DFT results

BiNiO3 (space group P-1)
functional: r²SCAN+U
Bi root mean square displacement (1D RMSD) at 298 K: 0.069 Å
Ni root mean square displacement (1D RMSD) at 298 K: 0.070 Å
O root mean square displacement (1D RMSD) at 298 K: 0.080 Å

HgGa$_4$As$_4$S (space group No. 160)
functional: r2SCAN
V/N: 23.3 Å3/atom

Ba3Sb2S7 (space group C2/c), at 600 K
functional: r²SCAN+rVV10
phononic part of the thermal conductivity for heat flow along the crystallographic a axis: 0.63 W/m-K
lattice contribution to the b-axis thermal conductivity: 0.63 W/m-K
lattice thermal conductivity κ$_l$ in the c direction: 0.65 W/m-K

SrMnSeO$_6$ (space group No. 149), temperature: 600 K
functional: r²SCAN+U
median free path of the heat carriers: 13 nm
median group velocity of heat-carrying phonons: 3.1 km s⁻¹
median τ of heat-carrying phonons: 4.5 ps

strontium vanadate chlorapatite (Sr$_5$V$_3$O$_{12}$Cl)
functional: r2SCAN
square root of the c-axis mean-square displacement (MSD) of Cl at 298 K: 0.144 Å
root-mean-square displacement of chlorine perpendicular to the c axis at 298 K: 0.118 Å

Y$_2$SnSe$_4$ (space group No. 12), conduction-band electrons
functional: HSE06 with spin–orbit coupling
thermoelectric power at 900 K and a carrier density of 1e+18 cm⁻³: -668 uV/K
thermoelectric power at 900 K and a carrier density of 1e+19 cm⁻³: -474 uV/K
thermoelectric power at 900 K and a carrier density of 1e+20 cm⁻³: -278 uV/K
thermoelectric power at 900 K and a carrier density of 1e+21 cm⁻³: -101 uV/K

VMoO$_2$ (space group No. 7)
functional: r²SCAN+U
V-projected ⟨ω$_{ph}$⟩: 276 1/cm
Mo-projected ⟨ω$_{ph}$⟩: 149 1/cm
O-projected ⟨ω$_{ph}$⟩: 454 1/cm

Sr2(CN2)F2 (space group P-3m1)
functional: r2SCAN
E_above_hull: 7 meV/atom
crystal binding energy relative to isolated atoms: 5.59 eV/atom
mass density: 3.57 g/cc